When a B atom occupying an O lattice site in cubic niobium(II) oxide (Pm3̄m) (1 of 12 replaced) is calculated with r2SCAN meta-GGA, the energy of substitution is 5.94 eV.
When a Sn atom occupying a Si lattice site in hexagonal LaCuSi (P6₃/mmc) (1 of 8 replaced) is calculated with DFT (PBE) (remark: doubtful: it includes the strain energy of another functional's geometry), the energy of substitution is 0.33 eV.
When S substituting for Se (next to 4 Zn) in Cd2Zn3Se3Te2 (Cm) (1 in 9) is calculated with DFT (PBE) (remark: doubtful: it includes the strain energy of another functional's geometry), the energy of substitution is 0.05 eV.
We ran MACE-MPA-0 (machine-learned potential) on a Cl atom occupying a Se lattice site (site 1 of 3) in trigonal NbMoSe₃Te (P3m1) (1 of 12 replaced) (remark: doubtful: it includes the strain energy of another functional's geometry) and found that its energy of substitution is 0.44 eV.
We ran SevenNet-l3i5 (machine-learned potential) on a P atom occupying a C lattice site in 2H-carborundum (P6₃mc) (1 of 24 replaced) and found that its energy of substitution is 1.41 eV.
When a Cl atom occupying an O lattice site in t-zirconium(IV) oxide (1 of 16 replaced) is calculated with DFT (PBE) (remark: doubtful: it includes the strain energy of another functional's geometry), the energy of substitution is 6.01 eV.
We ran PBE+D3(BJ) on a Si atom occupying a Ga lattice site (next to 1 In and 3 Se) in trigonal ordered In₀.₅Ga₀.₅S₀.₂₅Se₀.₇₅ (P3m1) ((0001) biaxial strain ε_∥ = +1% (ordered-cell indexing), 1 of 8 sublattice sites) (remark: doubtful) and found that its energy of substitution is 1.55 eV.
We ran SevenNet-l3i5 (machine-learned potential) on a Co atom occupying a Li lattice site in cubic lithium hydride (Fm3̄m) (1 of 27 replaced) and found that its energy of substitution is 0.75 eV.